formula & space group & functional & computed smallest vertical QP gap minus fundamental QP gap (G₀W₀ without e–h interaction) [eV] \\
\hline
triclinic C20H18O2N4 & P-1 & G₀W₀@r2SCAN & 0.00 \\
monoclinic ScMoO4F & C2/c & G₀W₀@r2SCAN & 0.08 \\
rhombohedral Mg2ScNbO6 & R3 & G₀W₀@r2SCAN & 0.05 \\
monoclinic NaScGe2S6 & C2/c & G₀W₀@r2SCAN & 0.00 \\
SrSiF6·2H2O & C2/m & G₀W₀@r2SCAN & 0.11 \\
rhombohedral Mg2AlNbO6 & R3 & G₀W₀@r2SCAN & 0.20 \\
orthorhombic BaSbF5 & Pbcm & G₀W₀@r2SCAN & 0.24 \\
triclinic Li5Mg3GeN5 & P1 & G₀W₀@r2SCAN & 0.00 \\